monoclinic nickel(II) aluminate (NiAl2O4) (Cm) | r2SCAN+U | elastic stiffness constant C44 107 GPa | elastic stiffness constant C55 91.0 GPa | elastic stiffness constant C66 116 GPa | elastic stiffness constant C15 32.2 GPa | elastic stiffness constant C25 -22.5 GPa | elastic stiffness constant C35 -14.7 GPa
orthorhombic LiMgPaS4 (Imma) | r2SCAN | electron effective mass m_e* along the b direction 3.1 m_0 | effective electron mass in the a direction 7.7 m_0